Calculated properties

[r2SCAN] AgCu₂VSe₄ [P4̄2m]: length of lattice vector a = 5.612 angstrom, c lattice constant = 6.080 angstrom